Computed values

Ti2Zr2TeSe4S3 (Pm, monoclinic) was studied in r2SCAN+rVV10 (remark: doubtful: it includes the strain energy of another functional's geometry), where its energy of mixing ΔE_mix (reference states: ZrTiSe2S2 and ZrTiTe2Se2, both in space group P2/m) equals 2.905 meV/atom.
Ga3AgBa (I4mm, tetragonal) was studied in r²SCAN, where its electronic DOS in a window of about ±0.4 eV centered on the Fermi energy equals 0.413 states/eV per atom.
Hg substituting for Al (next to 6 Al, 1 Co, 1 Cu and 3 Rh) in RhCoCu2Al6 (P3m1) (1 in 18) was studied in WC (remark: doubtful: it includes the strain energy of another functional's geometry), where its substitution energy equals 1.16 eV.
Cu3Ag (001) (Imma, orthorhombic) (22.1 Å film) was studied in r²SCAN (remark: doubtful), where its electronic DOS in a window of about ±0.2 eV centered on the Fermi energy equals 0.256 states/eV per atom.